{"formula": "methylated amorphous SiO2 as a model for SiOCH, with 2.8 Si–CH3 nm⁻² and 1.4 OH nm⁻²", "case": "reaction O-H* + BuCHCH2 → O-(BuCHCH2·H)* (BuCHCH2 = 1-hexene), 1.45 nm² periodic slab model", "xc": "optB88-vdW//r²SCAN+rVV10", "remark": "not checked against measurements; one patch of a glass that a learned potential made; the slab may have a lower form", "ΔE, separated reactants → adsorbed products [eV]": -1.26}
{"formula": "elementary step *Si(CH3)3(N(CH3)2) → *Si(CH3)3 + *N(CH3)2 on the (110) surface of molybdenum", "xc": "RPBE//rev-vdW-DF2", "remark": "not checked against measurements", "ΔE_rxn (species adsorbed separately) [eV]": -0.91}
{"formula": "reaction Ru(CH3NC(CH3)NCH2)(Me-amd)(CO)2* → Ru(Me-amd)(CO)2* + CH3NC(CH3)NCH2* on Ru(10-11)", "case": "Me-amd: N,N'-dimethylacetamidinate", "xc": "r²SCAN+rVV10//rev-vdW-DF2", "remark": "this method puts whole depositions too far uphill", "ΔE_rxn (species adsorbed separately) [eV]": -0.93}
{"formula": "otherwise clean Si(001)-2×1 with its in-plane lattice constant strained by −3.0%", "case": "reaction SiH3* → SiH2* + H* (decomposition of an adsorbed fragment; the group's H moves to a surface Si atom that is three or more bonds from its site, and its Si atom bonds to a surface Si atom that is two bonds from its site) at the two atoms of one dimer (Si-SiH3 and Si-H), 2.22 nm² simulation cell", "xc": "HSE06-D3(BJ)//r²SCAN+rVV10", "remark": "not checked against measurements; a state with two lone dangling bonds may have a lower, spin-polarized form", "E_rxn [eV]": -0.56}
{"formula": "SiClCH3(ads) → CH3(ads) + SiCl(ads) on Ir(111)", "xc": "r²SCAN+rVV10//rev-vdW-DF2", "remark": "not checked against measurements", "ΔE_rxn (species adsorbed separately) [eV]": -0.03}
{"formula": "W(110) with a terrace F density of 3.5 per nm²", "case": "etch step *WF + *F → WF2(g) (the W is an adatom, and takes F from the terrace), in-plane supercell area: 1.13 nm2", "xc": "RPBE//r²SCAN+rVV10", "remark": "not checked against measurements", "ΔE to the adsorbed final state, prior to desorption [eV]": -0.13, "ΔE_r to the lowest-energy adsorbed product found [eV]": -0.29}
{"formula": "elementary step *AlCl → *Al + *Cl on Rh(211)", "xc": "r²SCAN+rVV10//rev-vdW-DF2", "remark": "this method puts whole depositions too far uphill; the slab's lower magnetic state isn't used", "ΔE_rxn (species adsorbed separately) [eV]": -0.07}
{"formula": "the reaction CH3C(CH)NH* → CH3C(CH)N* + H* on Al/Ni-terminated NiAl(110)", "xc": "r²SCAN+rVV10//rev-vdW-DF2", "remark": "not checked against measurements", "ΔE_rxn (species adsorbed separately) [eV]": 0.00}